{"formula": "CF2 on trimethylsilylated α-cristobalite SiO2(101) (2.4 OSiMe3 and 2.4 OH per nm²)", "case": "coverage 0.61 per nm², reacted: CHF2 (with H from the surface, on C)", "xc": "RPBE-D3//r2SCAN+rVV10", "remark": "not checked against measurements; one of several forms of this termination; other products may be lower", "E_ads for reactive adsorption from the gas phase (negative if exothermic) [eV]": -2.48}